First-principles data

the reaction Ti(N(CH3)2)2Cl2* → Ti(CH3NCH2)(N(CH3)2)Cl2* + H* on Si-terminated C54-TiSi2(111) by optB88-vdW//rev-vdW-DF2 (remark: this method puts whole depositions too far uphill) → reaction energy (each species adsorbed separately) 0.59 eV
InF3(01-12), reaction In* + 3 F* + HBr(g) → In vacancy + InF2Br(g) + HF(g) at a top In atom (originally bonded to 6 F), 1.17 nm² cell by rev-vdW-DF2//r²SCAN+rVV10 (remark: r2SCAN+rVV10 missed its lab check on which materials etch) → overall reaction energy per atom removed 3.44 eV
Ru(0001) slab with an ordered (2×2) overlayer of O adatoms in threefold hcp positions (¼ monolayer), surface Ru atom (bonded to 9 Ru, and to Cl of the adsorbate; 1.2 Å below the adsorbate-free surface's top heavy atom) beside intact adsorbed AlMe2Cl, coverage 0.99 per nm² by PBEsol ΔSCF on r²SCAN+rVV10 geometries (remark: its lab check passed, but had no case like this) → core-level Ru 3d5/2 binding energy (from the Fermi level, calibrated to one measured line) 279.73 eV, core-level Ru 3d5/2 binding-energy shift (relative to the substrate's own line) -0.26 eV
hydroxylated rutile SnO2(110), with 4.7 terminal OH and 4.7 bridging OH per nm², (dimethylamino)trimethylsilane adsorbed, 1.29 nm² cell by HSE06-D3(BJ)//r²SCAN+rVV10 (remark: not checked against measurements; a lower, reacted state exists; sensitive to the slab's thickness) → molecular adsorption energy (negative if bound) -0.82 eV
amorphous Ga-Zn oxide (Ga:Zn = 1:2), O atom (bonded to 3 Ga and 1 Zn; 3.80 Å from the defect) at interstitial H (charge +1; as a hydroxyl; nearest metals Ga at 2.4 Å, Zn at 2.5 Å, Zn at 2.5 Å, Zn at 2.6 Å and Zn at 2.8 Å) by r²SCAN (remark: not checked against measurements; a learned potential made the glass; includes a lasting rearrangement of the glass; without the cell's charged background, about 0.2 eV higher per unit of positive charge; with the core hole its sign may differ) → initial-state O 1s binding-energy shift (relative to its element's mean in the defect-free film) 0.63 eV, initial-state O 1s binding-energy shift (relative to the same atom without the defect) -0.02 eV
bare (111) face of copper, (cyclopentadienyl)tris(dimethylamido)hafnium adsorbed on a full inhibitor layer of ethanethiol (bound by EtSH → C2H5S* + ½ H2; 6.1 per nm²), 1.48 nm² cell, gas at 10 Pa by transition-state theory on rev-vdW-DF2//r²SCAN+rVV10 (remark: not checked against measurements; with estimated vibrations) → log10 of the equilibrium fractional coverage by the intact molecule, ignoring reactions (250 °C) -11.7
N dangling bond bonded to two Si, close to the interface of Si3N4 on polar Al0.25Ga0.75N faces, 1.8 Å into the amorphous Si3N4 from interface 2, the N face, (000-1), of Al0.25Ga0.75N against Si3N4, total charge 0, reaction: among the atoms of N• + H2, a step that breaks N-H and N-H and forms N-Si, N-H and Si-H by HSE06 (remark: one path at one site in one model; the dangling bond's spin starts on another atom; the products have a lower arrangement; not checked against measurements) → reaction energy (final less initial state) 1.97 eV
3C-SiC (F-43m), B-H pair (B_{Si}–H_{i}), in its lowest form at each charge by r²SCAN (remark: not checked against measurements) → relaxation volume (charge 0) -1.4 Å³, slope of the formation energy with tensile biaxial strain in the (001) plane (charge 0) 26 meV/%, slope of the formation energy with tensile strain under uniaxial stress along [110] (charge 0, minimum over orientations) -44 meV/%, slope of the formation energy with tensile strain under uniaxial stress along [110] (charge 0, maximum over orientations) 72 meV/%
[TiO(H2O)5]^2+ + C2H5NO2 <=> [TiO(C2H5NO2)(H2O)4]^2+ + H2O (aqueous), ligand, in any protonation state: glycinate by r²SCAN-D4/SMD//B3LYP-D4 with 12 explicit outer waters (remark: not checked against measurements, and ωB97M-V/SMD's mean absolute error on binding constants is 1.8 log units) → log10 of the equilibrium constant at 25 °C 2.7
bare amorphous HfO2 surface, reaction BuSH → SBu* + H* (by S-H scission; BuSH = butanethiol), 1.19 nm² cell, gas at 10 Pa by transition-state theory on rev-vdW-DF2//r²SCAN+rVV10 (remark: this method missed its lab check on sticking probabilities; no saddle was found; one patch of a glass that a learned potential made; the product can fall back, so it assumes a further step that takes 1 s) → log10 of the net rate per site in s⁻¹, ignoring competing reactions (150 °C) 4.4, log10 of the net rate per site in s⁻¹, ignoring competing reactions (250 °C) 3.6, log10 of the net rate per site in s⁻¹, ignoring competing reactions (350 °C) 0.8, log10 of the net rate per site in s⁻¹, ignoring competing reactions (450 °C) -1.2
gas-phase reaction AlMe2Cl → AlMeCl + Me by PBE0-D3(BJ) → Al-C distance to the leaving ligand in the reactant 1.941 Å, total Wiberg-Mayer bond order to the leaving ligand 0.83, relaxed force constant of the bond that breaks 238 N/m, Bader charge on the leaving ligand in the reactant -0.74 e, electronic dissociation energy to unrelaxed fragments 383 kJ/mol
zinc-blende InP (F-43m), Cu incorporated on the In sublattice (Cu_{In}), in its lowest form at each charge by HSE06 → change in formation energy at a hydrostatic volume change of -1.5% (charge -1, Fermi level at the valence band top) -111 meV, change in formation energy at a hydrostatic volume change of +1.5% (charge -1, Fermi level at the valence band top) 104 meV, change in formation energy at -2% biaxial strain in the (001) plane in the most favourable orientation (charge -1, Fermi level at the valence band top) -280 meV, change in formation energy at +2% biaxial strain in the (001) plane in the most favourable orientation (charge -1, Fermi level at the valence band top) -110 meV, change in formation energy at -1% strain under uniaxial stress along [110] in the most favourable orientation (charge -1, Fermi level at the valence band top) -123 meV, change in formation energy at +1% strain under uniaxial stress along [110] in the most favourable orientation (charge -1, Fermi level at the valence band top) -28 meV